Crystal & Symmetry & experiment & Theory & Result \\
\hline
Sr$_4$SnS$_5$ & I4/mmm & - & hybrid DFT (HSE06) & formation energy -1.93 eV/atom \\
La4Ge3 & I-43d & - & DFT (r2SCAN) & volume 29.6 Å³/atom \\
cadmium hydroxybromide & P6$_3$mc & - & r2SCAN+rVV10 & magnetic moment 0.00 μB/atom \\
ZrCl3 & R-3c & ZrCl3 (phase not stated): formation enthalpy -719.6 kJ/mol & r2SCAN+D4 & formation energy -2.09 eV/atom \\